Computed values

Compound, Symmetry, System, Method, Remark, Result
Zr5Ti5Ge6, Amm2, "neutral zirconium-site vacancy (next to 5 Ge, 5 Ti and 5 Zr), 32-atom cell, from the pure elements", r²SCAN+SOC, doubtful: it includes the strain energy of another functional's geometry, defect formation energy 3.48 eV
SrRu2Ge2(100), I4/mmm, 8.6 Å film, DFT-r2SCAN, -, mean distance to the nearest neighbour 2.586 Å; distance between the film's outermost nuclei 6.601 Å; shortest distance between two atoms 2.389 Å
hafnium pentatelluride (HfTe5), Cm, -, rVV10, -, bulk modulus 23 GPa
Sr2CoB2O6, C2/m, -, DFT-PBEsol, not the ground state, largest spin moment on one atom 2.539 μB
LaAu2ZnGa(100), I-4m2, 4.3 Å film, DFT-r2SCAN, -, work function 4.12 eV
Li2O, -, "(311) film, about 14 Å thick, with Cu for the outermost Li", DFT-r2SCAN, -, ionization energy 3.37 eV
Fr2PdH6, Fm-3m, -, PET-MAD-S 1.6 (machine-learned potential), -, longitudinal speed of sound in a polycrystal 1.813 km/s; transverse speed of sound in a polycrystal 0.965 km/s; elastic Debye temperature 111.9 K
B11 TiAu, P4/nmm, "(100) surface, 9.9 Å film", HISS, doubtful: it includes the strain energy of another functional's geometry, surface energy 2.08 J/m2
AgBi2O3F(010), P21/m, 3.5 Å film, DFT (LDA), -, ionization energy 5.37 eV
Sn2Pt3SSe9, P3m1, "neutral selenium antisite on the platinum site (site 1 of 3), 45-atom cell", rVV10, -, density of states within about 0.4 eV of the Fermi level 0.248 states/eV per atom
BaSr2Ag6, P6/mmm, "(10-10) surface, 21.4 Å film", HISS, doubtful: it includes the strain energy of another functional's geometry, surface energy 0.65 J/m2
magnesium sesquicarbide (Mg2C3), C2/m, "zinc-for-magnesium substitution, 1 in 24", DFT-r2SCAN, -, substitution energy 1.64 eV
TaNbO5, C2, "nitrogen-for-oxygen substitution (site 1 of 6), 1 in 30", DFT-r2SCAN, -, net spin moment of the cell 1 μB; largest spin moment on one atom 0.696 μB
Hf2TaMoSi2(110), Pmc21, 9.7 Å film, vdW-DF-cx, -, work function 2.85 eV
Zr2BN(100), Cmcm, 8.3 Å film, DFT-HSE06, doubtful: it includes the strain energy of another functional's geometry, surface energy 2.80 J/m2
Ga3AsSb2, Pmm2, "neutral antimony-site vacancy (site 2 of 3), 24-atom cell, from the pure elements", DFT-PBEsol, -, defect formation energy 2.55 eV
Mg4AgCu, I422, "(100) surface, 13.0 Å film", DFT-PBEsol, -, density of states within about 0.2 eV of the Fermi level 0.446 states/eV per atom
Pt2PdGe4, R-3m, -, DFT-r2SCAN, -, volume 17.6 Å³/atom
Sc4Ag2InAl(10-10), R-3m, 7.0 Å film, DFT-HSE06, -, calculated band gap 0.00 eV
nickel germanide (NiGe), P4/nmm, "(001) surface, 19.2 Å film", HSEsol+SOC, doubtful, density of states within about 0.2 eV of the Fermi level 0.402 states/eV per atom
MnAl6, Cmcm, "Si substituting for Al (site 2 of 3), 4.17% Si", DFT-PBEsol, -, density of states within about 0.4 eV of the Fermi level 0.334 states/eV per atom
La2Ag4ZnAl3, C222, "neutral aluminum-site vacancy (5-fold site), 30-atom cell", DFT-PBEsol, -, density of states within about 0.4 eV of the Fermi level 0.707 states/eV per atom
Ni8P, I4/mmm, "(101) surface, 9.4 Å film", DFT-PBEsol, -, net moment 0.30 μB/atom
Na3AgAu2C6, C2/m, -, DFT-HSE06, -, shear modulus (Hill average) 21.75 GPa; Young's modulus (Hill average) 55.88 GPa; energy of mixing from NaAgC2 and NaAuC2 in the P4/mmm structure -2.090 meV/atom; Poisson's ratio (Hill average) 0.285; longitudinal speed of sound in a polycrystal 3.909 km/s; transverse speed of sound in a polycrystal 2.145 km/s